| Compound | Space group | Theory | Result |
|---|---|---|---|
| AlSiAsS | P3m1, #156 | r2SCAN+rVV10 | splitting of the top two valence bands 0.38 eV |
| RbNaCdCl4 | P21/m, #11 | r2SCAN+rVV10 shifted to the HSE06 gap | index of refraction for b-polarized light (589 nm) 1.65; refractive index (589 nm, 25° from c) 1.67; refractive index n at 41° from [100] (λ = 589 nm) 1.68 |
| Sr2AgZrSe5 | Cmc21, #36 | r2SCAN+rVV10 | average QTAIM charge of Ag 0.24 e; average QTAIM charge of Sr 1.51 e; average QTAIM charge of Zr 2.05 e; average QTAIM charge of Se -1.06 e |
| Cu(OH)F (copper hydroxyfluoride) | P21/c, #14 | r2SCAN+rVV10 | elastic tensor component C44 41.5 GPa; elastic tensor component C55 28.3 GPa; elastic tensor component C66 15.3 GPa; elastic tensor component C15 18.8 GPa; elastic tensor component C25 -2.1 GPa; elastic tensor component C35 -14.5 GPa |